beta-VO(PO4) was studied in HSE06, where its electronic permittivity equals 3.68, its refractive index equals 1.92, its birefringence equals 0.145, its reflectance below the gap equals 0.099 and its electronic polarisability equals 9.39 Å³ per formula unit.
Within HSE06, monoclinic CaSnVO5 (C2/c) is found to have an electronic permittivity of 3.81, a refractive index of 1.95, a birefringence of 0.118, a reflectance below the gap of 0.104 and an electronic polarisability of 12.1 Å³ per formula unit.